Sb₃TeS₆ in P2₁/m
functional: r2SCAN+rVV10
mean atomic volume: 26.6 Å^3/atom

mercury phosphide (HgP₂) in P6₃/mmc, holes
functional: HSE06 with spin–orbit coupling
peak thermoelectric power factor per relaxation time at room temperature for a thermopower magnitude of 100 μV/K or more: 3.4 ×10¹⁰ W/(m K² s)

cubic ZrO2 in Fm-3m, holes
functional: r2SCAN with spin–orbit coupling
peak thermoelectric power factor per relaxation time at room temperature: 28 ×10¹⁰ W/(m K² s)
peak thermoelectric power factor per relaxation time at 600 K: 81 ×10¹⁰ W/(m K² s)
peak thermoelectric power factor per relaxation time at 900 K: 140 ×10¹⁰ W/(m K² s)

bismuth iron indium oxide (Bi₂FeInO₆) in R3
functional: r2SCAN+U
single-axis rms displacement u_rms (Bi, 298 K): 0.087 Å
single-axis rms displacement u_rms (Fe, 298 K): 0.077 Å
single-axis rms displacement u_rms (In, 298 K): 0.076 Å
single-axis rms displacement u_rms (O, 298 K): 0.094 Å

nickel gallium chloride (NiGa₂Cl₈) in C2/c
functional: HSE06
high-frequency relative permittivity: 2.97
refractive index: 1.72
Δn: 0.108
reflectivity below the band gap: 0.070
electronic polarizability: 25.5 Å³ per formula unit

nickel gallium vanadium selenide (NiGaV₃Se₈) in R3m
functional: r²SCAN
mean phonon frequency: 168 cm-1
Debye temp. (from avg. phonon frequency): 322 K
largest frequency gap in the phonon band structure: 27 cm-1
zero-point energy correction: 31.2 meV per atom
cV(298 K): 0.334 kJ/(kg K)

Dy3TaO7 in C2221
functional: r²SCAN
average on-site harmonic force constant for dysprosium: 223 N/m
average on-site harmonic force constant for tantalum: 509 N/m
average on-site harmonic force constant for oxygen: 204 N/m

Na2Er2B2TeO10 in P21/c, at 600 K
functional: r²SCAN
50% thermal conductivity accumulation frequency: 57 cm-1
90% thermal conductivity accumulation frequency: 272 cm-1

ferroelectric lithium tantalate in R3c
functional: r²SCAN
remark: signs depend on the cell's orientation
electronic contribution to the electro-optic coefficient r33: 2.60 pm/V
electronic contribution to the electro-optic coefficient r51: 0.46 pm/V
electronic contribution to the electro-optic coefficient r13: 0.46 pm/V
electronic contribution to the electro-optic coefficient r22: -0.08 pm/V

LaSnSbO6 in P312
functional: r²SCAN
remark: signs depend on the cell's orientation
e14: 0.05 C m⁻²
e22: 0.12 C m⁻²

lutetium magnesium germanide (Lu₂MgGe₂) in P4/mbm
functional: HSE06 with spin–orbit coupling
S (undoped, τ ∝ 1/DOS, 300 K): 9 μV K⁻¹
S (undoped, τ ∝ 1/DOS, 600 K): 11 μV K⁻¹
S (undoped, τ ∝ 1/DOS, 900 K): 10 μV K⁻¹

ordered Ga₀.₅Al₀.₅PO₄ in C2
functional: r²SCAN
single-axis rms displacement u_rms (Ga, 0 K): 0.042 Å
single-axis rms displacement u_rms (Al, 0 K): 0.048 Å
single-axis rms displacement u_rms (P, 0 K): 0.043 Å
single-axis rms displacement u_rms (O, 0 K): 0.065 Å

lead(IV) sulfide (PbS₂) in I4/mcm
functional: r²SCAN
maximum phonon frequency: 497 cm-1
mean phonon frequency: 153 cm-1
Debye temp. (from avg. phonon frequency): 294 K
largest frequency gap in the phonon band structure: 244 cm-1
zero-point energy correction: 28.5 meV per atom
cV(298 K): 0.258 kJ/(kg K)

CuSi₂P₃ in Cc, electrons
functional: r2SCAN with spin–orbit coupling
remark: The undoped crystal's own electrons and holes change the coefficient by 10 μV/K or more up to 10¹⁸ per cm³ at 600 K and up to 10¹⁹ at 900 K, and the second set's often at heavier doping and lower temperature too. Those values hang on the gap, and on giving electrons and holes the same relaxation time. r2SCAN usually makes a gap too narrow. HSE06 gives these bands a gap of 0.98 eV
900 K Seebeck coefficient when doped to 1e+18 carriers per cubic centimeter: -124 μV K⁻¹
900 K Seebeck coefficient when doped to 1e+19 carriers per cubic centimeter: -298 μV K⁻¹
900 K Seebeck coefficient when doped to 1e+20 carriers per cubic centimeter: -259 μV K⁻¹
900 K Seebeck coefficient when doped to 1e+21 carriers per cubic centimeter: -108 μV K⁻¹

silver cadmium oxide (Ag₂CdO₄) in I4₁/amd, electrons
functional: HSE06 with spin–orbit coupling
900 K Seebeck coefficient when doped to 1e+18 carriers per cubic centimeter: -747 μV K⁻¹
900 K Seebeck coefficient when doped to 1e+19 carriers per cubic centimeter: -549 μV K⁻¹
900 K Seebeck coefficient when doped to 1e+20 carriers per cubic centimeter: -351 μV K⁻¹
900 K Seebeck coefficient when doped to 1e+21 carriers per cubic centimeter: -159 μV K⁻¹

Sr-Ca-Bi compound SrCa₈Bi₆ in R-3
functional: r2SCAN+rVV10 and r2SCAN
centre of the most intense infrared absorption band: 171 cm-1
integrated IR intensity (strongest peak): 1059 km/mol
combined IR intensity of all vibrational modes: 3116 km/mol
highest polar LO phonon frequency: 202 cm-1